Relaxed structures from a DFT study of an ordered monolayer of the carboxylic acid C12H22O2 (R-COOH → RCOO* + H*, R = undec-10-enyl, H* on a surface anion) on bare rutile TiO2(110)

They can include metastable forms, forms that only their symmetry keeps from distorting, and reference structures, such as a clean host or a free molecule. Many lattices were held, and may come from another functional. Learned potentials proposed many of the starting structures, and made any amorphous part.

A slab (12 C, 26 H, 28 O and 12 Ti atoms), relaxed in rev-vdW-DF2 with the first 18 atoms held:
78
Lattice="4.7614 3.4867 0 -3.8299 5.23 0 0 0 48" pbc="T T F"
H -3.136 5.734 1
H -0.756 7.477 1
H -0.01 4.998 1.433
H 2.371 6.741 1.433
O -1.346 6.812 1.391
O 1.035 8.555 1.391
O -1.915 2.615 2.001
O 0.466 4.358 2.001
Ti 0 0 3.27
Ti 2.381 1.743 3.27
O 0.441 1.895 3.27
Ti -0.725 3.487 3.27
O 2.821 3.639 3.27
O -1.89 5.078 3.27
Ti 1.656 5.23 3.27
O 0.491 6.821 3.27
O -1.915 2.615 4.538
O 0.466 4.358 4.538
O -3.797 5.221 5.315
O -1.428 6.951 5.314
O 2.42 4.188 6.525
Ti 0.487 4.347 6.54
Ti -0.231 7.835 6.538
O 0.051 2.453 6.556
O -1.452 4.501 6.584
Ti -2.61 6.092 6.556
O 0.922 6.24 6.558
Ti -1.896 2.594 6.674
O -1.421 6.982 7.881
O 0.933 8.702 7.873
O 0.532 4.353 8.534
O 2.861 6.038 8.55
O -1.855 5.041 9.741
O 0.454 1.875 9.822
Ti -0.631 3.491 9.814
Ti -3.787 5.224 9.795
Ti -1.38 6.918 9.809
Ti 1.651 5.135 9.941
O 0.523 6.818 9.949
O 2.867 3.616 9.971
O 0.449 4.339 11.055
O -1.9 2.657 11.194
H -2.359 3.296 11.779
O -1.683 6.739 11.824
O -3.474 5.36 11.876
C 1.155 0.972 12.427
H 0.502 3.411 13.105
C 0.89 1.423 13.845
H 2.118 3.2 13.751
C 1.059 2.948 13.936
H -0.128 1.103 14.121
H 0.211 5.496 14.318
H -2.234 6.137 14.524
H 1.817 5.349 15.036
C 0.592 3.577 15.245
C 0.749 5.1 15.203
H -0.472 3.323 15.426
H -0.111 7.735 15.546
H 1.154 3.165 16.106
H 1.51 7.559 16.226
C 0.442 7.326 16.414
C 0.26 5.809 16.464
H -0.812 5.576 16.628
H 3.457 4.726 16.767
H 0.791 5.401 17.345
H 0.307 1.072 17.478
C 4 4.318 17.641
C 3.815 2.802 17.691
H 2.748 2.571 17.878
H -1.641 3.503 17.984
H 0.544 7.623 18.556
C -1.136 3.03 18.837
C 3.511 5.024 18.915
H 2.45 4.746 19.075
H -0.426 4.887 19.583
C -0.469 3.802 19.7
H -0.69 1.164 19.79
H 0.05 3.374 20.563
